DFT results

Task: estimate the PET-OMat-S+D3(BJ) (machine-learned potential) result for AlGa2N4Y (No. 6).
Answer: bulk modulus 152 GPa

Task: estimate the SevenNet-l3i5 (machine-learned potential) result for AlO3Ti (No. 161).
Answer: energy of formation -2.86 eV per atom

Task: estimate the GGA-PBEsol result for C6Si5Sn (No. 8) (under biaxial strain of +2.4% in the (001) plane).
Answer: theoretical band gap 1.02 eV

Task: estimate the PBEsol+D3 result for CaCdBr4 (C2/m).
Answer: theoretical smallest direct gap 3.221 eV

Task: estimate the MACE-MPA-0 (machine-learned potential) result for Bi2O6SnZn (No. 146).
Answer: lowest optical phonon at the zone centre (negative if imaginary) 79.16 cm⁻¹

In experiments on unstrained TiN (Fm-3m), the Young's modulus is 350 GPa. In experiments on unstrained TiN (cubic, Fm-3m), the shear modulus is 192 GPa, the C11 is 625 GPa and the C12 is 171 GPa.
Task: estimate the GGA-PBE result for TiN (titanium nitride) (cell parameters taken from TiC).
Answer: density of states within about 0.2 eV of the Fermi level 0.465 states/eV per atom, mean Fermi velocity 6.544 10⁵ m/s, shear modulus (Hill average) 156.7 GPa, Young's modulus (Hill average) 377.7 GPa, elastic constant C11 431.9 GPa and elastic constant C12 104.6 GPa

Q: What does HSE06@PBE give for BaO6PbZr2 (No. 123) (under uniaxial strain of +3% in the [110] direction)?
A: The theoretical smallest direct gap is 4.851 eV.

Task: estimate the GGA-PBEsol result for GeSb2Se2Te2 (Imm2).
Answer: volume 28.5 Å³ per atom

Q: What does HSE06@PBE give for Li7NaO4 (No. 8) (under biaxial strain of +0.5% in the (010) plane)?
A: The theoretical smallest direct gap is 5.965 eV.

Task: estimate the GGA-PBEsol result for YGaN2 (P3m1).
Answer: static permittivity 13.6

Q: What does PET-MAD-S 1.6 (machine-learned potential) give for Au3CuIn4 (No. 10) (remark: doubtful: it relaxed to a cell whose proportions differ from the given one's by over 8%)?
A: The shear modulus (Hill average) is 19.37 GPa, the Young's modulus (Hill average) is 52.96 GPa, the Poisson's ratio (Hill average) is 0.367, the longitudinal speed of sound in a polycrystal is 2.908 km/s, the transverse speed of sound in a polycrystal is 1.333 km/s and the elastic Debye temperature is 161.6 K.

Q: What does mBJ give for AlCs2F6Na (No. 225)?
A: The mean electron mass is 0.77 electron masses.